Computed values

Formula	Case	Method	Mean length of the bonds involved in the stretch [Å]
α-cristobalite SiO2(101) with 4.9 single silanols per nm²	band of the O-H stretch of OH bonded to Si (one mode per cell) at the reacting site before the step Zn-O-H* + HfCl4 → Zn-O-HfCl3* + HCl (earlier: ZnMe2 binds at O-H and loses Me as CH4, then H2O replaces the grafted group's Me with OH, releasing CH4), 1.6 nm² cell	DFT-PBEsol	0.977